| Crystal | Case | Theory | Calculated band gap [eV] |
|---|---|---|---|
| SnMgO$_2$ | 2D slab | HSE06@PBE | 3.0 |